First-principles data

Compound; Space group; Case; Theory; Result
WB₄; Immm, No. 71; -; r2SCAN; minimum optical phonon frequency ω_min at the Γ point (imaginary modes negative) 299.1 1/cm
ScInN₂; R3̄m, No. 166; -; PBE; minimum optical phonon frequency ω_min at the Γ point (imaginary modes negative) 128.6 1/cm
HfS3; P21/m; +3% biaxial strain in the (001) plane; PBE+D3(BJ); minimum optical phonon frequency ω_min at the Γ point (imaginary modes negative) 66.44 1/cm
NbZr₂O₆; Immm, No. 71; -; SevenNet-0 (machine-learned potential); minimum optical phonon frequency ω_min at the Γ point (imaginary modes negative) 63.07 1/cm
SnSiO₄; Cmmm, No. 65; +2.25% shear, axes [100] and [010]; rigid-ion Morse (force field); minimum optical phonon frequency ω_min at the Γ point (imaginary modes negative) -217.2 1/cm
tetradymite-type Sb2SeTe2; R-3m; -; LDA; minimum optical phonon frequency ω_min at the Γ point (imaginary modes negative) 54.53 1/cm
SnSi₃Ge₄; Pmm2, No. 25; +2% (001) biaxial strain; GFN1-xTB (tight binding); minimum optical phonon frequency ω_min at the Γ point (imaginary modes negative) 50.59 1/cm
Sr₂PdO₃; Immm, No. 71; -; r2SCAN; minimum optical phonon frequency ω_min at the Γ point (imaginary modes negative) -90.18 1/cm
HgCd3S2Se2; Pmm2; -; PBEsol+D3(BJ); minimum optical phonon frequency ω_min at the Γ point (imaginary modes negative) 11.61 1/cm
MoWNi; P3m1, No. 156; -; PET-OMat-S (machine-learned potential); minimum optical phonon frequency ω_min at the Γ point (imaginary modes negative) 43.01 1/cm
Ge₃Si₃N₈; R3̄m, No. 166; -; PET-MAD-S 1.6+D3(BJ) (machine-learned potential); minimum optical phonon frequency ω_min at the Γ point (imaginary modes negative) 231.3 1/cm
zinc-blende AlSb; -; -1.2% (001) biaxial strain; PBE; minimum optical phonon frequency ω_min at the Γ point (imaginary modes negative) 308.5 1/cm
ZnGeN₂; R3m, No. 160; -; PET-MAD-S 1.6+D3(BJ) (machine-learned potential); minimum optical phonon frequency ω_min at the Γ point (imaginary modes negative) 133.1 1/cm
ThSbS; P4/nmm, No. 129; -; r2SCAN; minimum optical phonon frequency ω_min at the Γ point (imaginary modes negative) 60.34 1/cm
GeSi2; C2/m; -3% biaxial strain in the (001) plane; GFN1-xTB (tight binding); minimum optical phonon frequency ω_min at the Γ point (imaginary modes negative) 79.93 1/cm
In2GaAs3; Imm2; -1% biaxial strain in the (001) plane; SevenNet-l3i5 (machine-learned potential); minimum optical phonon frequency ω_min at the Γ point (imaginary modes negative) 56.36 1/cm
EuNb2O6; P4/mmm; -; SevenNet-0 (machine-learned potential); minimum optical phonon frequency ω_min at the Γ point (imaginary modes negative) -67.61 1/cm
CuGaPCl; R3m, No. 160; [0001] axis strained uniaxially by +1.5%; PET-MAD-S 1.6 (machine-learned potential); minimum optical phonon frequency ω_min at the Γ point (imaginary modes negative) 43.23 1/cm
Ga2TeSe; R3m; -; PBE+D3(BJ); minimum optical phonon frequency ω_min at the Γ point (imaginary modes negative) 48.60 1/cm
Mg₂AsCl; P3m1, No. 156; +1.2% (0001) biaxial strain; PBEsol; minimum optical phonon frequency ω_min at the Γ point (imaginary modes negative) 68.52 1/cm
As₂Se₃; C2/m, No. 12; (100) in-plane biaxial strain of +2%, no out-of-plane cell relaxation; PBE+D3(BJ); minimum optical phonon frequency ω_min at the Γ point (imaginary modes negative) 47.85 1/cm
SnSSe; -; 2D form, biaxially strained in plane by -1%; CHGNet 0.3.0 (machine-learned potential); minimum optical phonon frequency ω_min at the Γ point (imaginary modes negative) 99.75 1/cm
CdZn2Te3; I-4m2; -; LDA; minimum optical phonon frequency ω_min at the Γ point (imaginary modes negative) 29.04 1/cm
BiNbI8; C2/m; -; PBE+D3(BJ); minimum optical phonon frequency ω_min at the Γ point (imaginary modes negative) 28.26 1/cm
Rb₂Na₂PBr; P4mm, No. 99; -; PET-MAD-S 1.6 (machine-learned potential); minimum optical phonon frequency ω_min at the Γ point (imaginary modes negative) 50.39 1/cm
Hf2SnSiO8; I-4m2; -; PBE; "minimum optical phonon frequency ω_min at the Γ point (imaginary modes negative) 30.03 1/cm; ⟨ε∞⟩ 4.308; n_avg (long-wavelength limit, mean over directions) 2.076; birefringence Δn (ne − no) 0.134"
Mo₂RhPt; P3m1, No. 156; -; MACE-MPA-0 (machine-learned potential); minimum optical phonon frequency ω_min at the Γ point (imaginary modes negative) -47.82 1/cm
Hf2ZrSn3N8; P1; -; MACE-MPA-0 (machine-learned potential); minimum optical phonon frequency ω_min at the Γ point (imaginary modes negative) 59.77 1/cm
cubic SrZrO₃; Pm3̄m, No. 221; -; rigid-ion Morse (force field); minimum optical phonon frequency ω_min at the Γ point (imaginary modes negative) 93.05 1/cm
In₂STe₂; -; 2D form; MACE-MPA-0 (machine-learned potential); minimum optical phonon frequency ω_min at the Γ point (imaginary modes negative) -36.19 1/cm
δ′-NbN; -; [0001] axis strained uniaxially by +2%; MACE-MPA-0 (machine-learned potential); minimum optical phonon frequency ω_min at the Γ point (imaginary modes negative) 180.4 1/cm
α-YC₂; -; -; r2SCAN; minimum optical phonon frequency ω_min at the Γ point (imaginary modes negative) 329.1 1/cm